Computed values

Al8TaTi3 [Cm], neutral Al monovacancy (V_Al) (site 1 of 5), 24-atom supercell, elemental reference states | GGA-PBEsol | formation energy: 1.91 eV